First-principles data

rhombohedral CsRbSn2O3 in No. 166, -2.4% biaxial strain in the (10-10) plane
functional: PBEsol
lowest zone-centre optic mode frequency (negative when imaginary): 35.98 1/cm

tetragonal CuCd2AlSe4 in No. 121
functional: LDA
calculated lowest direct band-gap energy E_dir: 0.392 eV

rhombohedral Ta2NbV3 in No. 166
functional: PET-OMAD-S (machine-learned potential)
bulk elastic modulus: 179 GPa

Ti2HfBi in P4/mmm
functional: HSE06
remark: without LO-TO splitting
highest-frequency Γ mode without LO–TO splitting: 228 1/cm